Calculated properties

formula & symmetry & case & theory & remark & result & measured \\
\hline
TiRhNi2 & P4/mmm & - & r²SCAN & - & DOS within ~0.4 eV of E$_{F}$ 0.516 states/eV per atom; near-E$_{F}$ spin polarization -47.53 %; max. Γ phonon freq. (computed cell) 279.7 1/cm; maximum local spin moment 0.406 μB & - \\
K$_{2}$HgSiS$_{3}$Se & Cm, No. 8 & - & r²SCAN+D3(BJ)-ATM & - & formation energy -0.98 eV/atom & - \\
CaAg$_{2}$Ga & R$\bar{3}$m, No. 166 & - & r²SCAN+SOC & - & DOS within ~0.2 eV of E$_{F}$ 0.367 states/eV per atom; mean Fermi velocity ⟨v$_{F}$⟩ 8.590 10⁵ m/s & - \\
KBeAs & P-6m2 & - & QSGW & - & theoretical bandgap 2.23 eV & - \\
GeSi$_{3}$C$_{6}$ & Cm, No. 8 & at 10 GPa & HSEsol & - & DOS within ~0.2 eV of E$_{F}$ 0.106 states/eV per atom & - \\
L21 ZrPd$_{2}$In & - & - & r²SCAN & without LO-TO splitting & highest-frequency Γ mode without LO–TO splitting 166 1/cm & - \\
PtCu$_{3}$ & C2/m, No. 12 & - & N12 & - & theoretical bandgap 0.00 eV & PtCu3 (disordered fcc (A1), Fm-3m): band gap = 0 eV (metallic, no gap) \\
TaW & Fd$\bar{3}$m, No. 227 & - & PET-OMAD-S (machine-learned potential) & - & cell volume per atom 16.5 Å^3/atom & - \\